Computed values

formula; system; functional; remark; result
amorphous Si3N4 with 4.3 NH2 and 4.3 NH per nm²; "bis(ethylcyclopentadienyl)ruthenium adsorbed on a full inhibitor layer of phenol (bound by phenol → C6H5O* + H*; 1.7 per nm²), 1.16 nm² cell, gas at 10 Pa"; transition-state theory on ωB97M-V//r2SCAN+rVV10; "not checked against measurements; one patch of a glass that a learned potential made; the slab has a lower form; with estimated vibrations"; log10 of the equilibrium fractional coverage by the intact molecule, ignoring reactions (250 °C) -3.6
Mo(110), with half a layer of O in threefold hollows (2×1); "MoO2Cl2 adsorbed on a full inhibitor layer of (dimethylamino)trimethylsilane (bound by SiMe3(NMe2) → SiC3H9* + C2H6N*; 1.1 per nm²), less one molecule per cell,, 1.82 nm² cell, gas at 10 Pa"; transition-state theory on rev-vdW-DF2//r2SCAN+rVV10; "not checked against measurements; with estimated vibrations"; log10 of the equilibrium fractional coverage by the intact molecule, ignoring reactions (400 °C) 0.0